DFT results

Crystal; Space group; System; Method; Remark; Result
FeGaIrO6; P-31c, No. 163; at 600 K; r²SCAN+U; -; "third-order force as a percentage of the second-order force for classical thermal displacements 20; percent of heat-carrying phonon scattering due to four-phonon processes 8; wave-like tunneling share of κL in percent 15"
Cs4PbCl6; R-3c, No. 167; p-type conduction; r²SCAN + spin-orbit coupling; The holes are so heavy that they may hop rather than move in bands, which the calculation assumes; "Seebeck coefficient at 900 K and a carrier concentration of 1e+18 cm⁻³ 760 uV/K; Seebeck coefficient at 900 K and a carrier concentration of 1e+19 cm⁻³ 562 uV/K; Seebeck coefficient at 900 K and a carrier concentration of 1e+20 cm⁻³ 362 uV/K; Seebeck coefficient at 900 K and a carrier concentration of 1e+21 cm⁻³ 150 uV/K"